Computed values

With LDA, we obtain for a (10-10) film of CsY (roughly 8 Å in thickness, outermost Cs sites occupied by Na) a mean density of states in a window of roughly ±0.2 eV centred on E_F of 1.412 states/eV per atom.
Calculations on a full-Heusler Co2MnSi(110) slab (3.9 Å thick layer) with PBE yield a mean density of states in a window of roughly ±0.2 eV centred on E_F of 0.872 states/eV per atom, a spin polarisation in the vicinity of the Fermi level of 6.79 % and a largest on-site spin moment of 3.293 μ_B.
With PW91, we obtain for SrSnP (P4/nmm) a mean density of states in a window of roughly ±0.2 eV centred on E_F of 0.261 states/eV per atom.
Calculations on TiTaSi4 (F222) with LDA yield a mean density of states in a window of roughly ±0.2 eV centred on E_F of 0.264 states/eV per atom.
Calculations on YRh2Si2 (I4/mmm) with r2SCAN yield a mean density of states in a window of roughly ±0.2 eV centred on E_F of 0.411 states/eV per atom.
Calculations on HfTaNb2N4 (P3m1) with PBE yield a mean density of states in a window of roughly ±0.2 eV centred on E_F of 0.198 states/eV per atom.
Calculations on a (111) slab of Au (gold) (Fm-3m) (9.5 Å thick layer) with LDA yield a mean density of states in a window of roughly ±0.2 eV centred on E_F of 0.307 states/eV per atom.
Calculations on a (0001) film of Zr3Al (roughly 10 Å in thickness, outermost Zr sites occupied by Na) with r2SCAN yield a mean density of states in a window of roughly ±0.2 eV centred on E_F of 0.823 states/eV per atom.
Calculations on the (100) surface of Ni3Fe (Pmmn) (4.0 Å film) with PBE yield a mean density of states in a window of roughly ±0.2 eV centred on E_F of 1.227 states/eV per atom, a spin polarisation in the vicinity of the Fermi level of -70.52 % and a largest on-site spin moment of 2.989 μ_B.
With PBE, we obtain for β-brass (CuZn) (Pm-3m) a mean density of states in a window of roughly ±0.2 eV centred on E_F of 0.252 states/eV per atom and an average Fermi velocity of 12.84 10⁵ m/s.
Calculations on SrN2 (strontium diazenide) (I4/mmm) with r2SCAN yield a mean density of states in a window of roughly ±0.2 eV centred on E_F of 0.516 states/eV per atom and an average Fermi velocity of 5.017 10⁵ m/s.
Calculations on a γ-MoNi3(100) slab (8.5 Å thick layer) with PW91 yield a mean density of states in a window of roughly ±0.2 eV centred on E_F of 0.970 states/eV per atom.
Calculations on a VWSi4(010) slab (Cmmm) (7.8 Å thick layer) with PBE yield a mean density of states in a window of roughly ±0.2 eV centred on E_F of 0.636 states/eV per atom.
Calculations on a Ge3Si2C3(11-20) slab (P3m1) (8.2 Å thick layer) with PBEsol yield a mean density of states in a window of roughly ±0.2 eV centred on E_F of 0.274 states/eV per atom.
With PBE+D3(BJ), we obtain for a CuSn4AuBi4(100) slab (C2) (9.9 Å thick layer) a mean density of states in a window of roughly ±0.2 eV centred on E_F of 0.384 states/eV per atom.
Calculations on an ordered Ta0.5Nb0.5N(11-20) slab (P-6m2) (4.5 Å thick layer) with PBE yield a mean density of states in a window of roughly ±0.2 eV centred on E_F of 0.709 states/eV per atom.